MnLi2Ge3O8 in R-3m by r2SCAN+U -> field gradient Vzz (Li) 0.078 ×10²¹ V/m², field gradient's asymmetry (Li) 0.00, quadrupole coupling size (Li) 0.075 MHz, highest NQR line (Li) 0.038 MHz, field gradient Vzz (Mn) -5.65 ×10²¹ V/m², field gradient's asymmetry (Mn) 0.00
AuNbTi2 in P4/mmm by r2SCAN -> field gradient Vzz (Ti) 1.86 ×10²¹ V/m², field gradient's asymmetry (Ti) 0.00, quadrupole coupling size (Ti) 11.1 MHz, highest NQR line (Ti) 2.39 MHz, field gradient Vzz (Nb) 8.89 ×10²¹ V/m², field gradient's asymmetry (Nb) 0.00
AlGaNbTi in Pmmm by r2SCAN -> field gradient Vzz (Al) -3.21 ×10²¹ V/m², field gradient's asymmetry (Al) 0.16, quadrupole coupling size (Al) 11.4 MHz, highest NQR line (Al) 3.40 MHz
BaGeV2O8 in C2/m by r2SCAN -> field gradient Vzz (Ba) -15.8 ×10²¹ V/m², field gradient's asymmetry (Ba) 0.10, quadrupole coupling size (Ba) 90.1 MHz, highest NQR line (Ba) 45.1 MHz, field gradient Vzz (Ge) -0.59 ×10²¹ V/m², field gradient's asymmetry (Ge) 0.07
K3AgCu2Br8 in P-3m1 by r2SCAN+U+rVV10 -> field gradient Vzz (Ag) -0.37 ×10²¹ V/m², field gradient's asymmetry (Ag) 0.00, field gradient Vzz (Cu) -6.06 ×10²¹ V/m², field gradient's asymmetry (Cu) 0.00, quadrupole coupling size (Cu) 32.2 MHz, highest NQR line (Cu) 16.1 MHz
Au6CuPt in P4/mmm by r2SCAN -> field gradient Vzz (Cu) -0.46 ×10²¹ V/m², field gradient's asymmetry (Cu) 0.00, quadrupole coupling size (Cu) 2.47 MHz, highest NQR line (Cu) 1.23 MHz
Ir2MgSc8 in C2/m by r2SCAN -> field gradient Vzz (Mg) 0.98 ×10²¹ V/m², field gradient's asymmetry (Mg) 0.80, quadrupole coupling size (Mg) 4.73 MHz, highest NQR line (Mg) 1.29 MHz
GaZn4Ag4 in I4/mmm by r2SCAN -> field gradient Vzz (Ag) 1.74 ×10²¹ V/m², field gradient's asymmetry (Ag) 0.90, field gradient Vzz (Zn) 0.48 ×10²¹ V/m², field gradient's asymmetry (Zn) 0.05, quadrupole coupling size (Zn) 1.41 MHz, highest NQR line (Zn) 0.423 MHz